Calculated properties

compound; space group; case; functional; remark; segregation energy to the dislocation for charge state +1, sign chosen so that positive means attraction [eV]
SiC; P63mc, #186; arsenic replacing silicon at the carbon-core 90° Shockley partial basal dislocation, 4H polytype, Burgers vector 1/3⟨1-100⟩, line along ⟨11-20⟩, glide plane (0001), core structure: glide set, with the single-period reconstruction, one defect per 12.3 Å of line; r²SCAN; "this method missed its lab check in Si; the clean core has a lower form, which was corrected for"; 0.26